Formula	Case	Functional	Remark	Result
amorphous InGaZnO4 of low density (4.75 g/cm³)	O atom (bonded to 1 In and 2 Ga; 3.05 Å from the defect) at interstitial H (charge -1; as H on metal; nearest metals Ga at 1.6 Å, In at 2.3 Å, Zn at 2.7 Å, Ga at 3.0 Å and Ga at 3.0 Å)	LAK on r2SCAN geometries	such values missed their lab check; a learned potential made the glass; usually not the lowest form at this charge; includes a lasting rearrangement of the glass	¹⁷O quadrupolar coupling constant C_Q 4.89 MHz
amorphous Si3N4, surface groups: 4.3 NH2/nm² + 4.3 NH/nm²	reaction [C5H7O2]* + Hf(NMe2)4 → NMe2* + [C5H7O2]Hf(NMe2)3 (Hf(NMe2)4 = tetrakis(dimethylamido)hafnium) at a full inhibitor layer of acetylacetone (enol) (bound by Hacac + NH2* → C5H7O2* + NH3; 3.4 per nm²), surface cell area 1.16 nm², p = 10 Pa	transition-state theory on HSE06-D3(BJ)//r2SCAN+rVV10	not checked against measurements; from a constrained structure, not a true saddle; its edge-sharing tetrahedra may be unusually reactive; one patch of a glass that a learned potential made; other bonds change too; the final products' energy is unknown; the slab has a lower form; with estimated vibrations	lg(r_net / s⁻¹) per site, competing pathways excluded, T = 150 °C -66.7; lg(r_net / s⁻¹) per site, competing pathways excluded, T = 250 °C -55.2; lg(r_net / s⁻¹) per site, competing pathways excluded, T = 350 °C -47.4
amorphous SiO2 functionalized with Si-CH3 at 4.1 groups per nm²	etch step (*O)2Si(CH3)2 + HCl(g) → (*O)SiCl(CH3)2 + *OH (HCl breaking the Si-O back bond), site: Si, initial bonds: O 1.64 Å, O 1.65 Å, C 1.84 Å, C 1.85 Å, bond broken: 1.65 Å, cell area: 1.45 nm²	r2SCAN+rVV10	one patch of a glass that a learned potential made; one site of one small amorphous model; so low a frequency is only rough	lower bound for the imaginary wavenumber at the transition state 83 cm⁻¹
4H-silicon carbide	F–vacancy defect pair (FC–VSi), 4H polytype, charge +2, spin 3/2, on the hexagonal site of Si and the quasi-cubic site of C, about Cs symmetry, nucleus: C with 4 Si at 1.87 to 1.90 Å, 2.91 Å from the atom with the most spin, mean of 2 alike	DD-PBE0 on HSE06 geometries	a state with opposed spins is lower; not HSE06's ground state	A_iso(¹³C) 6.15 MHz; anisotropic ¹³C HFC A_aniso (A∥ = A_iso + 2A_aniso) 1.69 MHz; integrated spin magnetization in the atom's Voronoi volume 0.046 electrons